{"formula": "monoclinic HfO2(001) after amination, with bridge-bonded NH2 at 3.8 nm⁻² and bridge-bonded OH at 3.8 nm⁻²", "case": "surface Hf atom (bonded to 5 O and N, and to O of the adsorbate; 1.2 Å below the adsorbate-free surface's top heavy atom) beside intact adsorbed iPrOH, coverage 0.95 per nm²", "xc": "PBEsol ΔSCF on r2SCAN+rVV10 geometries", "remark": "its lab check passed, but had no case like this; the surface is metastable, as it has a lower form; its calibration, in a metal, may not carry over; less sure for a transition metal in a compound", "binding energy Eb of the hafnium 4f7/2 level with respect to the vacuum level of the surface without adsorbates (calibrated to one measured line) [eV]": 20.27}